Computed values

## RuCuAl4 in R-3m, neutral Ru vacancy, 24-atom cell
r²SCAN results
density of states within about 0.4 eV of the Fermi energy: 0.371 states/eV per atom

## CN2Ti3 in No. 164
AM05 results
density of states within about 0.4 eV of the Fermi energy: 0.364 states/eV per atom

## Al2CoRh(110) surface in No. 123, 6.2 Å film
GGA-PBE results
density of states within about 0.2 eV of the Fermi energy: 0.567 states/eV per atom
largest single-site spin moment (m_max): 0.380 μ_B

## HfSnS4 in P3m1, In substituting for Hf, 1 in 4
r²SCAN+rVV10 results
remark: doubtful: it includes the strain energy of another functional's geometry
energy of substitution: 4.97 eV

## AlCl3 in No. 12, two-dimensional (2D) nanosheet, 1 layer
r²SCAN+rVV10 results
CBM depth below vacuum: 2.02 eV

## Ga4SSe3 in No. 156, neutral interstitial Ga, 32-atom cell
r²SCAN+D3(BJ) results
calculated maximum bandgap in the neighbourhood of the Fermi energy: 1.175 eV
calculated gap between the highest occupied and lowest unoccupied levels: 0.000 eV

## AlGaNP(11-20) surface in No. 156, 3.5 Å film
GGA-PBEsol results
CBM depth below vacuum: 3.27 eV

## CoFeNi in No. 156
GGA-PBE results
remark: doubtful: it includes the strain energy of another functional's geometry
heat of formation: 0.05 eV per atom

## Ba2O6RuTi in No. 123
LDA (VWN) results
density of states within about 0.4 eV of the Fermi energy: 0.356 states/eV per atom
largest single-site spin moment (m_max): 0.000 μ_B

## AlBN2(010) surface in No. 8, 4.0 Å film
GGA-PBE results
mean nearest-neighbor separation: 1.526 angstrom
z_max − z_min of the slab's atomic positions: 3.030 angstrom
minimum nearest-neighbour distance: 1.318 angstrom

## BaNb2O6Sr in No. 225, K dopant on a Sr site, 1 in 4
GGA-PBE results
remark: doubtful
energy of substitution: 0.60 eV

## B20 MnSi in P213, (001) surface, 4.5 Å film
WC results
density of states within about 0.2 eV of the Fermi energy: 0.627 states/eV per atom
spin polarisation near the Fermi level: -23.70 %
largest single-site spin moment (m_max): 2.977 μ_B

## Ga2AlInO6 in Cm
GGA-PBE results
cell volume per atom: 11.6 A^3/atom

## Pt3Se4Te2 in P3m1, sheet, 1 layer
PBE+D3(BJ) results
remark: doubtful
work function Φ: 4.75 eV

## GeN8Si5 in No. 6, neutral missing N atom (site 1 of 8), 28-atom cell, from the pure elements
GGA-PBE results
remark: doubtful
E_form: 4.88 eV

## NiAg3 in Pm-3m
GGA-PBE results
remark: doubtful
density of states within about 0.2 eV of the Fermi energy: 0.564 states/eV per atom

## C2NbSi in No. 160, neutral missing C atom (next to 1 Nb and 3 Si), 28-atom cell
r²SCAN results
average outward relaxation of the first-neighbor shell around the defect: -0.074 angstrom
maximum atomic displacement in the host lattice: 0.366 angstrom

## LaRu2Cd2B in P4/mmm, Ag substituting for Ru, 1 in 8
r²SCAN results
energy of substitution: 0.38 eV

## TaWO4, (100) film, about 10 Å thick ({110} on the underlying tetragonal axes)
GGA-PBE results
work function Φ: 4.19 eV

## ZrRuSi2 in Pmc21, (010) surface, 21.2 Å film
r²SCAN results
density of states within about 0.2 eV of the Fermi energy: 0.532 states/eV per atom

## Si3Sn(010) surface in No. 42, 9.6 Å film, hydrogen-capped
optB88-vdW results
IP: 4.71 eV

## MoSSe3W in No. 8
PBE+D3(BJ) results
cell volume per atom: 19.1 A^3/atom

## CoHfNiSi2(100) surface in No. 119, 5.5 Å film
r²SCAN results
remark: doubtful: the cell's symmetry or starting geometry may have kept it from a lower structure
work function Φ: 4.63 eV

## GaS in No. 186, two-dimensional (2D) nanosheet, 3 layers
PBE+D3(BJ) results
mean nearest-neighbor separation: 2.356 angstrom
thickness between the outermost atoms: 20.11 angstrom
mean interlayer distance: 7.721 angstrom

## GeMoSi(100) surface in No. 107, 6.6 Å film
GGA-PBE results
surface energy: 2.24 J/m2

## orthorhombic Cu2GeSe3
GGA-PBEsol results
density of states within about 0.2 eV of the Fermi energy: 0.150 states/eV per atom

## Li6O4Zn in No. 137, neutral interstitial H, 44-atom cell, from the pure elements
DFT-LDA results
remark: doubtful: it includes the strain energy of another functional's geometry
E_form: 1.94 eV

## Al6Cu3IrRu4 in No. 38, Sn dopant on an Al site (site 2 of 6), 16.7% Sn
GGA-PBEsol results
density of states within about 0.4 eV of the Fermi energy: 0.534 states/eV per atom

## ClHOTi in No. 25
GGA-PBE results
density of states within about 0.4 eV of the Fermi energy: 0.374 states/eV per atom
spin polarisation near the Fermi level: 8.59 %
largest single-site spin moment (m_max): 1.417 μ_B

## orthorhombic NiGe in Pnma, (100) surface, 7.9 Å film
GGA-PBEsol results
remark: doubtful: it includes the strain energy of another functional's geometry
surface energy: 2.13 J/m2

## Al4AsPSb2 in No. 160, Si dopant on a P site, 1 in 4
PET-OMat-S (machine-learned potential) results
energy of substitution: 1.47 eV

## Ga2SSe in No. 164, two-dimensional (2D) nanosheet, 2 layers
MACE-MPA-0+D3(BJ) (machine-learned potential) results
cleavage energy Ecl: 0.37 J/m2